Simulation summary

At the r²SCAN level, a SrCu3O4(100) slab in P4/mmm, tetragonal (terminated by a half-occupied layer of SrCu over 2 O) shows a magnetization integrated within the sphere around each topmost Cu atom of 0.56 μB. According to r²SCAN+U, an alpha-Cr2O3(01-12) slab (terminated by O over Cr) has a magnetization integrated within the sphere around each topmost Cr atom of 2.35 μB. At the r²SCAN level, a TiMnFeGe(110) slab in F-43m, cubic (terminated by TiMnFeGe over TiMnFeGe) shows a magnetization integrated within the sphere around each topmost Ti atom of 1.14 μB, a magnetization integrated within the sphere around each topmost Mn atom of 3.79 μB and a magnetization integrated within the sphere around each topmost Fe atom of 2.58 μB. At the r²SCAN+U level, a Sr3Fe2O5(101) slab in Immm, orthorhombic (terminated by a half-occupied layer of O over FeO, O and Sr) shows a magnetization integrated within the sphere around each topmost Fe atom of 3.27 μB. At the r²SCAN+U level, a La2FeAlO6(10-14) slab in R-3, rhombohedral (terminated by 2 O over La2FeAlO2) shows a magnetization integrated within the sphere around each topmost Fe atom of 3.81 μB. At the r²SCAN+U level, a SrMnSeO6(0001) slab in P312, trigonal (terminated by a half-occupied layer of Sr over 3 O) shows a magnetization integrated within the sphere around each topmost Mn atom of 2.55 μB. According to r²SCAN, a Cr2VTe4(20-1) slab in C2/m, monoclinic (terminated by Te over Cr, Te and V) has a magnetization integrated within the sphere around each topmost Cr atom of 3.46 μB and a magnetization integrated within the sphere around each topmost V atom of 2.39 μB. According to r²SCAN, the (110) surface of ScFe4Al8 in I4/mmm (ending in half a plane of Fe over 2 Al) has a magnetization integrated within the sphere around each topmost Fe atom of 2.75 μB. At the r²SCAN+U level, a BaMgMnF7(010) slab in P2_1/c, monoclinic (terminated by 2 F over BaF) shows a magnetization integrated within the sphere around each topmost Mn atom of 3.21 μB. According to r²SCAN+U, a KCrV2O7(210) slab in P2/c, monoclinic (terminated by O over O and O) has a magnetization integrated within the sphere around each topmost Cr atom of 2.33 μB. At the r²SCAN level, the (0001) surface of NiCoAsO6 in P-31c (ending in half a plane of Ni over 3 O) shows a magnetization integrated within the sphere around each topmost Ni atom of 1.52 μB and a magnetization integrated within the sphere around each topmost Co atom of 0.95 μB. At the r²SCAN+U level, a FeSbO2F2(11-1) slab in C2/c, monoclinic (terminated by F over Sb) shows a magnetization integrated within the sphere around each topmost Fe atom of 3.92 μB. At the r²SCAN level, a Sc5Te2(001) slab in Cmcm, orthorhombic (terminated by Sc5Te2 over Sc5Te2) shows a magnetization integrated within the sphere around each topmost Sc atom of 0.34 μB. According to r²SCAN, a PuPd2Si2(101) slab in I4/mmm, tetragonal (terminated by a half-occupied layer of Pu over Pd) has a magnetization integrated within the sphere around each topmost Pu atom of 5.19 μB. According to r²SCAN, a CeCu2Ge2(001) slab in I4/mmm, tetragonal (terminated by a half-occupied layer of Ce over Ge) has a magnetization integrated within the sphere around each topmost Ce atom of 0.99 μB. According to r²SCAN+U+rVV10, a K2CoCl4(100) slab in P2_1/c, monoclinic (terminated by K over Cl) has a magnetization integrated within the sphere around each topmost Co atom of 2.58 μB. At the r²SCAN+U level, a Ba5Mo2O10(010) slab in Cc, monoclinic (terminated by a half-occupied layer of Ba4O2 over O) shows a magnetization integrated within the sphere around each topmost Mo atom of 0.41 μB. At the r²SCAN level, a VS(100) slab in Cmcm, orthorhombic (terminated by S over V) shows a magnetization integrated within the sphere around each topmost V atom of 2.03 μB. According to r²SCAN, a MoCo3Al2(103) slab in P4/mmm, tetragonal (terminated by MoCo3Al2 over MoCo3Al2) has a magnetization integrated within the sphere around each topmost Co atom of 1.63 μB. At the r²SCAN level, the (102) surface of BaPr2MnS5 in I4/mcm (ending in Pr over S) (remark: 4f moments left out) shows a magnetization integrated within the sphere around each topmost Mn atom of 3.99 μB. At the r²SCAN+rVV10 level, the (10-10) surface of Na6MnTe4 in P63mc (ending in Na over 2 Na) shows a magnetization integrated within the sphere around each topmost Mn atom of 4.35 μB. According to r²SCAN, the (20-1) surface of Y2Fe2Si2C in C2/m (ending in Si over Fe) has a magnetization integrated within the sphere around each topmost Fe atom of 1.62 μB. According to r²SCAN, a MnFe3(10-10) slab in P6_3/mmc, hexagonal (terminated by MnFe over 2 Fe) has a magnetization integrated within the sphere around each topmost Mn atom of 4.18 μB and a magnetization integrated within the sphere around each topmost Fe atom of 2.91 μB. According to r²SCAN, a Sr2Rh3Ir(01-12) slab in R-3m, rhombohedral (terminated by a half-occupied layer of RhIr over Sr) has a magnetization integrated within the sphere around each topmost Ir atom of 0.47 μB.